formula & space group & case & theory & remark & result \\
\hline
YIrO$_4$ (yttrium iridium oxide) & P2$_1$/c & (10$\bar{1}$) face, 2 O termination above O, from the bulk band edges & HSE06 & - & electron affinity χ 5.52 eV \\
Sr$_2$YGaTe$_5$ (strontium yttrium gallium telluride) & Cmc2$_1$ & (100) face, Sr$_2$YGaTe$_5$ termination above Sr$_2$YGaTe$_5$, from the bulk band edges & r2SCAN+rVV10 & - & electron affinity χ 4.06 eV \\
CaZn$_2$As$_2$ (calcium zinc arsenide) & P$\bar{3}$m1 & antisite Zn on the Ca sublattice, growth conditions giving the lowest defect formation energy & r2SCAN with HSE06 band edges & - & formation energy at the VBM for charge state 0 0.57 eV; formation energy at the VBM for charge state -1 1.46 eV \\
Li-Ag-Sn compound Li$_2$AgSn & F$\bar{4}$3m & (100) face, LiAg termination above LiSn & r²SCAN & - & workfunction 3.15 eV \\
Ca4As2S & I-42d & (100) surface, ending in half a plane of S over 2 Ca & r²SCAN & - & theoretical band gap at the surface 1.82 eV \\
CdCu$_2$SiSe$_2$S$_2$ & C2 & Sm incorporated on the Cd sublattice, growth conditions giving the lowest defect formation energy & r2SCAN with HSE06 band edges & - & defect formation enthalpy with the Fermi energy at midgap 1.41 eV \\
zircon-type HfSiO$_4$ & - & He$_{i}$ migration, charge state 0 & r²SCAN & this method missed its lab check & migration barrier along [0 0 1] 0.06 eV \\
stillwellite-type BaBPO$_5$ & - & N incorporated on the O sublattice, 6c position, (x, y, z) = (0.14, 0.32, 0.96), growth chemical potentials minimizing the defect's E$_{form}$ & r2SCAN with HSE06 band edges & - & defect formation enthalpy with the Fermi energy at midgap 1.03 eV \\